DFT results

YSc₆InN₈ (#160), neutral N-site vacancy (site 6 of 8), 48-atom cell, from the pure elements by HSE06 hybrid DFT (remark: doubtful: it includes the strain energy of another functional's geometry) -> defect formation energy 2.24 eV
W4Cr5 (I4/mmm), neutral O interstitial, 27-atom cell, Cr-rich by r2SCAN meta-GGA (remark: doubtful) -> defect formation energy 1.32 eV
YTiNO₂ (#24), neutral interstitial O, 40-atom cell, from the pure elements by vdW-DF-cx (remark: doubtful: it includes the strain energy of another functional's geometry) -> defect formation energy 0.63 eV
vacancy-ordered double perovskite Cs2TeBr6 (Fm-3m), neutral Te vacancy, 36-atom cell, from the pure elements by DFT-LDA (remark: doubtful: it includes the strain energy of another functional's geometry) -> defect formation energy 3.39 eV
Ca₃Ag₂Al₉ (#12), neutral Ca-site vacancy (12-fold site), 28-atom cell, from the pure elements by DFT (PBEsol) -> defect formation energy 2.68 eV
Sc₅Ag₄In (#123), neutral Sc-site vacancy (site 3 of 3), 40-atom cell, from the pure elements by DFT (PBEsol) -> defect formation energy 1.70 eV
AgS₂ (#13), neutral Ag-site vacancy (site 1 of 2), 24-atom cell, Ag-rich by HSE06 hybrid DFT (remark: doubtful: it includes the strain energy of another functional's geometry) -> defect formation energy 1.90 eV
Sr2Zn3Al4Si (P-4m2), neutral Al vacancy (site 1 of 3), 30-atom cell, from the pure elements by r²SCAN+D3(BJ)-ATM -> defect formation energy 1.87 eV
Ge3SiC4 (P-6m2), neutral Ge vacancy (site 1 of 2), 32-atom cell, from the pure elements by rVV10 (remark: doubtful) -> defect formation energy 6.53 eV
HfTi₄C₂N₃ (#12), neutral N-site vacancy (next to 2 Hf and 4 Ti), 30-atom cell, from the pure elements by rev-vdW-DF2 (remark: doubtful: it includes the strain energy of another functional's geometry) -> defect formation energy 3.34 eV
LaYOs4 (F-43m), neutral La vacancy, 48-atom cell, from the pure elements by MS-B86bl (remark: doubtful: it includes the strain energy of another functional's geometry) -> defect formation energy 3.70 eV
Pd₂AuAgSn₄ (#10), neutral Au antisite on the Pd site (next to 2 Au and 6 Sn), 32-atom cell, from the pure elements by r2SCAN meta-GGA -> defect formation energy 0.81 eV
Ti2B3 (Cmcm), neutral B vacancy (site 1 of 3), 50-atom cell, B-rich by optPBE-vdW (remark: doubtful: it includes the strain energy of another functional's geometry) -> defect formation energy 3.40 eV
Sr₅InGe₂ (#69), neutral Sr-site vacancy (14-fold site), 32-atom cell, from the pure elements by PET-MAD-S 1.6 (machine-learned potential) -> defect formation energy 1.56 eV
TaW4MoN6 (P3m1), neutral N vacancy (site 3 of 6), 48-atom cell, from the pure elements by MACE-MPA-0 (machine-learned potential) -> defect formation energy 1.12 eV
MgZnO2 (P2/m), neutral F interstitial, 32-atom cell, from the pure elements by r²SCAN+D4 -> defect formation energy 2.49 eV
BaZn₂Al (#166), neutral Zn antisite on the Al site, 32-atom cell, from the pure elements by MACE-MPA-0 (machine-learned potential) -> defect formation energy -0.01 eV
Mn3FeSi4 (R3), neutral Fe-on-Si antisite (next to 1 Fe, 6 Mn and 6 Si), 32-atom cell, from the pure elements by r2SCAN meta-GGA -> defect formation energy 1.37 eV
Ta₃V₄Sn (#123), neutral vanadium antisite on the Ta site (site 1 of 3), 32-atom cell, from the pure elements by r2SCAN meta-GGA -> defect formation energy 0.15 eV
Ba₃FeTa₂O₉ (#164), neutral Ba-site vacancy (site 1 of 2), 30-atom cell, from the pure elements by r2SCAN meta-GGA (remark: doubtful: the reference from which the result counts may be unsound) -> defect formation energy 5.03 eV
K₂PbSeTe (#11), neutral Pb-site vacancy, 40-atom cell, from the pure elements by r2SCAN meta-GGA -> defect formation energy 2.73 eV
Cs₄Au₃Ag (#25), neutral Cs-site vacancy (next to 7 Au), 32-atom cell, from the pure elements by HSE06 hybrid DFT (remark: doubtful: it includes the strain energy of another functional's geometry) -> defect formation energy 1.30 eV
Mg₄Au₅Al (#123), neutral Al-site vacancy, 40-atom cell, from the pure elements by PET-OMat-S (machine-learned potential) -> defect formation energy 0.57 eV
Li2In2STe3 (C2), neutral In vacancy, 32-atom cell, from the pure elements by DFT (PBEsol) -> defect formation energy 3.13 eV